Calculated properties

crystal  symmetry  system  theory  remark  result
NbPtSn₂Te₈  P2/m, No. 10  -  MS1  doubtful: it includes the strain energy of another functional's geometry  energy of formation -0.21 eV per atom
CdGa₄P₄S  R3m, No. 160  biaxially strained by +1.5% in the (101̄0) plane, cell otherwise fixed  GGA-PBEsol  -  energy relative to the unstrained cell 5.127 meV/atom; mean in-plane stress, positive in tension 2.764 GPa
SnSr₂Te₃  P3̄m1, No. 164  -  GGA-PBEsol  -  elastic Debye temperature 206.1 K
Ga₄NiRu₃  R3̄m, No. 166  -  SevenNet-l3i5 (machine-learned potential)  without LO-TO splitting  top optical phonon 215 cm⁻¹
Cd₂GeN₄Si  I4̄2m, No. 121  biaxially strained by +3% in the (001) plane, cell otherwise fixed  GGA-PBEsol  doubtful: the gap is so narrow that the bands may be inverted  hole mass (harmonic mean over directions) 1.483 m_e
F₆KPd  R3̄m, No. 166  uniaxial strain ∥ [11̄00]: -1.2%  r2SCAN meta-GGA  -  density of states within about 0.2 eV of the Fermi level 1.072 states/eV per atom; energy relative to the unstrained cell 0.416 meV/atom; uniaxial stress, positive in tension -0.545 GPa
IrSbTe  Pmn21  -  AM05  -  energy of formation -0.39 eV per atom
Sc3Zr3MnSb2  P-62m  -  GGA-PBEsol  -  net moment 0.11 μB per atom
Cs₂HgRb₂Sb₂  R3̄m, No. 166  -2% (0001) biaxial strain  PBEsol+D3  -  hole mass (harmonic mean over directions) 1.149 m_e
Al₂AsGaN₂  I4mm, No. 107  -  r2SCAN meta-GGA  -  volume 12.5 Å³ per atom
PtPd2Al  Fmmm  -  EAM (force field)  doubtful  volume 14.9 Å³ per atom
PtCoAl  Pnma  -  r2SCAN meta-GGA  -  net moment 0.56 μB per atom
GeNbF6  Fm-3m  -  PET-MAD-S 1.6 (machine-learned potential)  without LO-TO splitting  top optical phonon 579 cm⁻¹
AuK₃Na₂O₂Te  P4̄m2, No. 115  +2% (001) biaxial strain  HSE06 hybrid DFT  -  strain normal to the (001) plane -0.889 %
Au2HgGeTe2S2  C2  -  PET-OMAD-S+D3(BJ) (machine-learned potential)  without LO-TO splitting  top optical phonon 350 cm⁻¹
CoIn₈Y₂  P4/mmm, No. 123  -  GGA-PBEsol  -  volume 22.3 Å³ per atom
Ni₅PdPt₄  P4/mmm, No. 123  -  OFR2  -  density of states within about 0.2 eV of the Fermi level 1.310 states/eV per atom; spin polarisation near the Fermi level -56.37 %; largest spin moment on one atom 0.780 μB
LaMn₂NSi₂  Cmmm, No. 65  uniaxial strain ∥ [100]: +0.5%  TM  -  net moment 0.00 μB per atom
CaCuAsF  P4/nmm  +1% uniaxial strain along [100], other dimensions held  HSE06 hybrid DFT  -  calculated band gap 0.00 eV
BaLi₂O₂  I4₁/amd, No. 141  -  GGA-PBEsol  -  calculated smallest direct gap 2.757 eV
CoPd5  R32  -2% biaxial strain in the (0001) plane  MEAM (force field)  -  energy relative to the unstrained cell 16.20 meV/atom; mean in-plane stress, positive in tension -9.934 GPa
Cu₂HgPbSe₂Te₂  C2, No. 5  -3% strain along [001], no Poisson relaxation  PET-MAD-S 1.6 (machine-learned potential)  -  energy relative to the unstrained cell 4.815 meV/atom; uniaxial stress, positive in tension -1.851 GPa
AuCrZr₂  P4/mmm, No. 123  in the Zr₂MoAu lattice  AM05  -  calculated band gap 0.00 eV
C₂₄H₁₆S₂  P2₁/c, No. 14  at p = 2 GPa  rVV10  -  hole mass (harmonic mean over directions) 1.821 m_e